TiRu (space group Pm-3m), on the lattice of ZrRu
functional: PET-OMAD-S (machine-learned potential)
polycrystalline longitudinal elastic wave velocity vl: 5.117 km/s
shear sound speed (polycrystalline): 2.972 km/s
Debye temperature from elastic wave velocities: 383.1 K

cubic InLa3O (space group Pm-3m, no. 221), lattice fixed to that of Pr3InO
functional: MACE-MPA-0 (machine-learned potential)
polycrystalline longitudinal elastic wave velocity vl: 4.236 km/s
shear sound speed (polycrystalline): 2.342 km/s
Debye temperature from elastic wave velocities: 264.3 K

LaCaAlTiO6 (space group F-43m)
functional: SevenNet-0 (machine-learned potential)
polycrystalline longitudinal elastic wave velocity vl: 7.866 km/s
shear sound speed (polycrystalline): 4.421 km/s
Debye temperature from elastic wave velocities: 651.5 K

Al3PAsSb (space group Imm2)
functional: PBEsol
polycrystalline longitudinal elastic wave velocity vl: 5.750 km/s
shear sound speed (polycrystalline): 3.199 km/s
Debye temperature from elastic wave velocities: 367.7 K